PBEsol gives orthorhombic TiTaNb2 in Pmmm (using the TiTaW2 cell parameters) a D(E) averaged from about 0.2 eV below to about 0.2 eV above EF of 1.464 states/eV per atom, an average band velocity magnitude at EF of 4.416 10⁵ m/s, a Drude plasma energy ħω_p averaged over directions of 7.973 eV and an orientation-averaged ρλ product of 4.299 10⁻¹⁶ Ω m².

PBEsol gives tetragonal SrPdAuAg in I-4m2 (using the CaPdAuAg cell parameters) a D(E) averaged from about 0.2 eV below to about 0.2 eV above EF of 0.237 states/eV per atom, an average band velocity magnitude at EF of 8.468 10⁵ m/s, a Drude plasma energy ħω_p averaged over directions of 5.036 eV, a Drude ħω_p (ab-plane component) of 5.076 eV, a c-axis Drude plasma frequency of 4.954 eV and an orientation-averaged ρλ product of 17.09 10⁻¹⁶ Ω m².

BEEF-vdW gives Ni3Sn in P63/mmc a D(E) averaged from about 0.2 eV below to about 0.2 eV above EF of 0.633 states/eV per atom.

PBEsol predicts that orthorhombic Cu5Al3 in Cmmm (using the Ag5Al3 cell parameters) has a D(E) averaged from about 0.2 eV below to about 0.2 eV above EF of 0.276 states/eV per atom.